{"formula": "La3Zn", "sg": "Pm-3m, #221", "xc": "PBEsol", "enthalpy of formation [eV per atom]": -0.07}